{"formula": "triclinic yttrium magnesium ruthenium oxide (Y16MgRu15O48)", "sg": "#2", "xc": "r²SCAN", "calculated band gap [eV]": 0.0}
{"formula": "rhombohedral potassium scandium oxide (KScO2)", "sg": "#166", "xc": "G₀W₀@r2SCAN", "calculated band gap by G0W0 [eV]": 6.31}
{"formula": "orthorhombic scandium hafnium aluminum silicide (ScHfAlSi2)", "sg": "#44", "case": "(031) face", "xc": "r²SCAN", "surface energy [J/m2]": 1.6}
{"formula": "orthorhombic perovskite CaIrO3", "case": "element: Ir", "xc": "r2SCAN, calibrated", "isomer shift of ¹⁹³Ir [mm/s]": -1.28}
{"formula": "TbGaSn2O7", "sg": "P21/c", "xc": "r2SCAN+rVV10", "elongation of the equilibrium shape": 1.079, "flatness of the equilibrium shape": 1.18, "share of the equilibrium shape on its main form of face [%]": 29, "mean surface energy of the equilibrium shape [J/m²]": 1.32, "formation energy of a 5 nm particle [eV per atom]": -2.197, "sphericity of the equilibrium shape": 0.91}
{"formula": "Li2SrSnTe4", "sg": "I-42m", "xc": "r2SCAN+rVV10", "formation energy [eV/atom]": -1.0}
{"formula": "tetragonal intermetallic RePt8 (301) surface", "sg": "#139", "xc": "r²SCAN", "surface energy [J/m2]": 1.8}
{"formula": "cubic cadmium beryllium selenide (Cd3BeSe4)", "sg": "#215", "xc": "HSE", "calculated least direct gap [eV]": 2.12, "calculated band gap with spin-orbit coupling [eV]": 1.98}
{"formula": "orthorhombic Li2NiSiO4", "sg": "#31", "xc": "r2SCAN+U", "bulk modulus [GPa]": 100}
{"formula": "tetragonal intermetallic LaZrPt (001) surface", "sg": "#129", "xc": "r²SCAN", "work function [eV]": 2.4}
{"formula": "monoclinic LaLu15O16Se8", "sg": "#8", "xc": "r2SCANh", "calculated band gap with spin-orbit coupling [eV]": 2.92, "density [g/cm³]": 9.20, "energy above competing phases [meV/atom]": 14}
{"formula": "rhombohedral intermetallic TaW7", "sg": "#166", "xc": "r²SCAN", "magnetic moment [μB/atom]": 0.0}
{"formula": "orthorhombic zirconium tin oxide (ZrSnO4)", "sg": "#65", "case": "Zn_i", "xc": "a hydrogen-like model (on r2SCAN's band mass)", "remark": "a hydrogen-like estimate", "defect's donor level, below the conduction-band bottom [eV]": 0.02, "defect's deepest level, from the nearer band edge [eV]": 0.07}
{"formula": "monoclinic GeNb2Te4", "sg": "#14", "xc": "r2SCAN+D4", "density [g/cm³]": 6.82, "energy above competing phases [meV/atom]": -26}
{"formula": "rhombohedral cobalt telluride (Co3Te8)", "sg": "#148", "xc": "r²SCAN", "bulk modulus [GPa]": 56}
{"formula": "cubic erbium antimonide (Er4Sb3)", "sg": "#220", "xc": "r2SCAN+rVV10", "formation energy [eV/atom]": -1.1}
{"formula": "monoclinic intermetallic Y3NiPt (100) surface", "sg": "#11", "case": "non-spin-polarized", "xc": "r²SCAN", "work function [eV]": 3.0}
{"formula": "Co4Pd3", "sg": "R-3m", "xc": "r²SCAN", "density [g/cm³]": 10.33, "energy above competing phases [meV/atom]": 95, "cohesive energy [eV/atom]": 4.38, "states at Fermi level [per eV per atom]": 0.87}
{"formula": "wurtzite MgTe (10-10) surface", "sg": "#186", "xc": "r²SCAN", "adsorption energy of whole H2 in r2SCAN [eV]": -0.09}
{"formula": "rhombohedral ordered ZnSe0.25S0.75", "sg": "#160", "xc": "r2SCAN+rVV10", "density [g/cm³]": 4.51, "energy above competing phases [meV/atom]": 9, "cohesive energy [eV/atom]": 3.26}
{"formula": "double perovskite Sr2FeNbO6", "sg": "#87", "case": "ion: O, by: vacancy, directions: 3", "xc": "a search for hops corrected in HSE06 (with a learned potential, which alone relaxed some or all structures)", "migration barrier for O by vacancies in all three directions, by HSE06 [eV]": 0.68}
{"formula": "orthorhombic ZrAsSe", "sg": "#71", "xc": "r2SCAN+rVV10", "shear modulus [GPa]": 70, "Young's modulus [GPa]": 172}
{"formula": "tetragonal Al2GeS", "sg": "#122", "xc": "r2SCAN+rVV10", "density [g/cm³]": 3.03, "energy above competing phases [meV/atom]": 47, "cohesive energy [eV/atom]": 4.16}
{"formula": "VMnFe4Si2", "sg": "R-3m", "case": "(01-18) surface", "xc": "r²SCAN", "surface energy [J/m2]": 2.4}
{"formula": "tetragonal magnesium indium telluride (MgIn2Te4)", "sg": "#82", "xc": "HSE", "calculated band gap [eV]": 2.0}
{"formula": "monoclinic ordered AgGaSe1.5S0.5", "sg": "#5", "case": "neutral V_S", "xc": "HSE06+D3", "change of the net moment by a vacancy [μB]": 0.00}
{"formula": "AgBSe2", "sg": "I-42d", "xc": "r²SCAN", "magnetic moment [μB/atom]": 0.0}
{"formula": "tetragonal barium niobium oxide (Ba2NbO4)", "sg": "#139", "xc": "r2SCAN+rVV10, for its lowest face", "surface energy [J/m²]": 0.61}
{"formula": "rhombohedral ordered MgTe0.5Se0.5", "sg": "#160", "case": "Mn_i", "xc": "r2SCAN+rVV10", "remark": "may include the filling of a band", "binding energy of one added Mn atom [eV]": -3.17}
{"formula": "trigonal magnesium molybdenum oxide (Mg4Mo2O9)", "sg": "#165", "xc": "r2SCAN+rVV10", "magnetic moment [μB/atom]": 0.0}
{"formula": "tetragonal tantalum vanadium oxide (TaVO4)", "sg": "#109", "xc": "HSE", "calculated least direct gap [eV]": 2.79, "calculated band gap with spin-orbit coupling [eV]": 2.75}
{"formula": "β-GeSe2", "case": "Mg_i", "xc": "the study of a defect in DD-RSH-CAM (with r2SCAN+rVV10's lattice and size correction)", "defect's donor level by DD-RSH-CAM, below the conduction-band bottom [eV]": 1.45, "defect's acceptor level by DD-RSH-CAM, above the valence-band top [eV]": 2.77, "defect's deepest level by DD-RSH-CAM, from the nearer band edge [eV]": 1.45}